Simulation summary

formula  symmetry  case  method  remark  result
NiSi  Pnma  MnP-type structure, axes b < a < c, in compression along [010], other stresses relaxed  r2SCAN  not well converged with the k-mesh, so an early peak may not be real  true compressive stress (at 0.8% compressive strain) 0.69 GPa; true compressive stress (at 2% compressive strain) 1.62 GPa; true compressive stress (at 3% compressive strain) 2.39 GPa; true compressive stress (at 4% compressive strain) 3.12 GPa; true compressive stress (at 4.5% compressive strain) 3.01 GPa; true compressive stress (at 5% compressive strain) 2.71 GPa
organosilicate glass (SiCOH) with CH3/Si = 1/3 (Si$_{30}$C$_{10}$O$_{55}$H$_{30}$ model)  -  reaction Si-CH3 + HCl → Si-Cl + CH4 of one molecule with one Si-CH3 bond, at one 1.83 Å bond picked as typical, with the attacked Si bonded to 3 O and 1 C, and the leaving C to 3 H and 1 Si at angles of 109°, 111° and 112° to the bond  transition-state theory on r²SCAN+rVV10  not checked against measurements; the glass is a bond-switching model; no tunnelling or back reaction  log10 of the prefactor in s⁻¹ (including the zero-point term, 900 °C) 12.5
clean Ru(0001) surface  -  reaction [C4H7O]* + Hf(NMe2)4 → NMe2* + [C4H7O]Hf(NMe2)3* (Hf(NMe2)4 = tetrakis(dimethylamido)hafnium) at a full inhibitor layer of butanal (bound by butanal → C4H7O* + ½ H2; 3.8 per nm²), 1.57 nm² cell, gas at 10 Pa  transition-state theory on r²SCAN+rVV10  not checked against measurements; from a constrained structure, not a true saddle; the product can fall back, so it assumes a further step that takes 1 s; with estimated vibrations  log10 of the net rate per site in s⁻¹, ignoring competing reactions (150 °C) -15.3; log10 of the net rate per site in s⁻¹, ignoring competing reactions (250 °C) -16.2; log10 of the net rate per site in s⁻¹, ignoring competing reactions (350 °C) -16.8
As in place of one Co atom 4.3 Å below the Co/Si-terminated CoSi(100) surface  -  -  RPBE on rescaled rev-vdW-DF2 geometries  the same calculation in rev-vdW-DF2 missed its lab check on pure metals; the clean slab may be magnetic  substitution energy (As taken from gaseous AsH3 minus 3/2 H2, Co returned to ferromagnetic solid Co) 3.96 eV